DFT results

## Mg6LaHf (space group P4/mmm)
TPSS results
computed band gap: 0.00 eV

## Ca2IrNi (space group R3m, No. 160), constrained to the Sr2IrNi lattice
optB88-vdW results
computed band gap: 0.00 eV